Computed values

dried amorphous SiO2, with strained, exposed Si and 1.4 free OH per nm², C atom (bonded to H and 2 C; one of 5 alike) of intact adsorbed benzaldehyde, coverage 0.69 per nm² | PBEsol ΔSCF on r2SCAN+rVV10 geometries (remark: its lab check passed, but had no case like this; one small patch, and a learned potential made the glass; the surface is metastable, as it has a lower form; at best metastable, as a reacted form is lower; less sure, as electrons probably drifted into a level that the hole pulls down) | C 1s XPS binding energy referred to the vacuum level of the surface before adsorption and calibrated to a single measured peak: 291.21 eV